Simulation summary

## Sr3Cu4Ag2 in C2/m
r²SCAN results
nearest-neighbour Cu–Cu distance: 2.40 Å
first-neighbor distance r(Cu–Ag): 2.60 Å
first-neighbor distance r(Sr–Cu): 3.20 Å

## Ti2TaZn in P4/mmm
r²SCAN results
first-neighbor distance r(Ti–Zn): 2.78 Å
first-neighbor distance r(Ti–Ta): 2.81 Å

## IrPtCuGa in F-43m
r²SCAN results
first-neighbor distance r(Ir–Cu): 2.60 Å
first-neighbor distance r(Ir–Ga): 2.60 Å
first-neighbor distance r(Pt–Cu): 2.60 Å

## ScTa4Mn5 in P4/mmm
r²SCAN results
first-neighbor distance r(Ta–Mn): 2.63 Å
first-neighbor distance r(Sc–Mn): 2.95 Å

## Y2Au3InAl4 in P-4m2
r²SCAN results
first-neighbor distance r(Au–Al): 2.43 Å
first-neighbor distance r(In–Al): 2.69 Å
first-neighbor distance r(Y–Al): 3.25 Å

## SrCr6Ge6 in Amm2
r²SCAN results
nearest-neighbour Ge–Ge distance: 2.49 Å
first-neighbor distance r(Cr–Ge): 2.58 Å
first-neighbor distance r(Sr–Ge): 2.93 Å

## Zr4NiZn3 in P4/mmm
r²SCAN results
first-neighbor distance r(Zr–Ni): 2.79 Å
first-neighbor distance r(Zr–Zn): 2.87 Å

## Ta6NbRu5 in Immm
r²SCAN results
first-neighbor distance r(Ta–Ru): 2.69 Å
first-neighbor distance r(Ta–Nb): 2.74 Å

## Ba2MnCrO6 in C2/m
r²SCAN+U results
first-neighbor distance r(Cr–O): 1.89 Å
first-neighbor distance r(Mn–O): 1.89 Å
first-neighbor distance r(Ba–O): 2.86 Å

## CaFeNiGe2 in I-4m2
r²SCAN results
first-neighbor distance r(Fe–Ge): 2.39 Å
first-neighbor distance r(Ni–Ge): 2.39 Å
first-neighbor distance r(Ca–Ge): 3.14 Å

## Sr3LaCo2O8 in Cm
r²SCAN+U results
first-neighbor distance r(Co–O): 1.88 Å
first-neighbor distance r(La–O): 2.36 Å
first-neighbor distance r(Sr–O): 2.44 Å

## BaSn2 in P-3m1
r²SCAN results
nearest-neighbour Sn–Sn distance: 2.95 Å
first-neighbor distance r(Ba–Sn): 3.52 Å

## HfZrIr2Sb2 in Pm
r²SCAN results
first-neighbor distance r(Hf–Ir): 2.72 Å
first-neighbor distance r(Ir–Sb): 2.72 Å
first-neighbor distance r(Zr–Ir): 2.74 Å

## Zr3Ag4 in I4/mmm
r²SCAN results
nearest-neighbour Ag–Ag distance: 2.87 Å
first-neighbor distance r(Zr–Ag): 2.94 Å

## YMg2Rh3 in P-3m1
r²SCAN results
first-neighbor distance r(Mg–Rh): 2.62 Å
first-neighbor distance r(Y–Rh): 2.77 Å

## BaZnNpO5 in C2/c
r²SCAN results
first-neighbor distance r(Zn–O): 1.96 Å
first-neighbor distance r(Np–O): 2.03 Å
first-neighbor distance r(Ba–O): 2.61 Å